According to r2SCAN+rVV10, Rh on Ga's site in GaAlSb2 [P-4m2] (an ordered alloy) (remark: this charge state isn't settled) has a d$_{NN}$(Rh–Sb) at q = 0 of 2.54 Å, a Rh off-site displacement, q = 0 of 0.23 Å, a d$_{NN}$(Rh–Sb) at q = -1 of 2.55 Å and a Rh off-site displacement, q = -1 of 0.17 Å.